DFT results

HSE predicts that chalcopyrite silver indium telluride (temperature: 300) has a highest principal lattice thermal conductivity at 300 K from the Peierls–Boltzmann equation with the HSE06 hybrid functional of 2.40 W/mK, an average lattice thermal conductivity without isotope scattering at 300 K from the Boltzmann transport equation using HSE06 of 2.34 W/mK, a relative contribution of four-phonon processes to the scattering of heat-carrying modes at 300 K, from the Boltzmann transport equation with HSE06 of 26.0 %, a MFP below which phonons contribute 50% of κ$_{lat}$ at 300 K (HSE06, BTE) of 181.6 nm, a κ$_{lat}$ (a axis, 300 K, HSE06 BTE) of 2.31 W/mK and a κ$_{ph}$,b (300 K, HSE06 BTE) of 2.31 W/mK. Measurements on AgInTe2 (I-42d) find a thermal conductivity of 1.55 W/(m K) (chalcopyrite).
HSE predicts that BaSnIr$_2$O$_6$ (No. 148) (temperature: 300) has a highest principal lattice thermal conductivity at 300 K from the Peierls–Boltzmann equation with the HSE06 hybrid functional of 22.82 W/mK, an average lattice thermal conductivity without isotope scattering at 300 K from the Boltzmann transport equation using HSE06 of 16.97 W/mK, a relative contribution of four-phonon processes to the scattering of heat-carrying modes at 300 K, from the Boltzmann transport equation with HSE06 of 4.3 %, a MFP below which phonons contribute 50% of κ$_{lat}$ at 300 K (HSE06, BTE) of 42.7 nm, a κ$_{lat}$ (a axis, 300 K, HSE06 BTE) of 22.82 W/mK and a κ$_{ph}$,b (300 K, HSE06 BTE) of 22.82 W/mK.